| Formula | Symmetry | Case | Functional | Remark | Result |
|---|---|---|---|---|---|
| W | Im3̄m, No. 229 | ordered alloy with Rh substituting for 1 of 16 W atoms, W₁₅Rh cell in Pm-3m, no net charge, uniaxial-stress tension in [100], other stress components zero | DFT-PBEsol | not checked against measurements; earlier instabilities weren't tested | ideal tensile strength (ITS, first local maximum in true stress) 23.3 GPa; critical engineering strain εc at peak tensile stress 12.5 %; change in ideal tensile strength relative to the pure host -22.0 % |
| manganese-doped InP (F-43m) with a dopant concentration of 6.1×10²⁰ atoms/cm³ (3.12% of the indium replaced) | - | neutral-dopant supercell, cell held at the pristine r2SCAN+rVV10 lattice, point symmetry -43m at the site, spin-orbit coupling omitted | TASK on r²SCAN geometries | not checked against measurements | EV − EF (undoped host with the same number of holes in jellium) 0.182 eV |